Simulation summary

At the LDA on r²SCAN+rVV10 geometries level, a free-standing (010) film of 6 cation layers cut from polar orthorhombic (Pca21) Hf0.5Zr0.5O2 (polar axis c, Hf and Zr in alternate planes, 2×1 cell, bare) (remark: not checked against measurements) shows a γ_surf (mean of both faces) of 1.9 J m-2, a ΔE vs. bulk monoclinic (P21/c) of 570.2 meV per cation, an energy of the parent bulk crystal relative to the bulk monoclinic (P21/c) phase of 43.3 meV per cation and an absolute vacuum-level difference between the two surfaces of 0.00 eV.

According to LDA on r²SCAN+rVV10 geometries, an unsupported 8-cation-layer (101) slab cleaved from ferroelectric o-HfO2 (Pca21) (Ps along c, 1 × (Cl⁻ on the + face, H⁺ on the − face) adsorbed per cell of area 36 Å²) (remark: not checked against measurements) has a γ_surf (mean of both faces, relative to the crystal and free HCl at 0 K) of 1.3 J m-2, an E − E_ref (ref.: bulk monoclinic P21/c with isolated HCl at 0 K) of 429.5 meV per cation, an energy of the parent bulk crystal relative to the bulk monoclinic (P21/c) phase of 48.6 meV per cation and an E(products) − E(reactants) per pair of charges put on the faces when the bare slab takes up HCl of -3.928 eV.

At the LDA on r²SCAN+rVV10 geometries level, a free-standing (110) film of 8 cation layers cut from monoclinic (P21/c) ZrO2 (with 1 H2O taken up on each face per 39 Å² cell) (remark: the same calculation in r2SCAN+rVV10 missed its lab check) shows a γ_surf (mean of both faces, relative to the crystal and free H2O at 0 K) of 0.7 J m-2 and an adsorption energy per H2O relative to the bare film (negative if favorable) of -2.094 eV.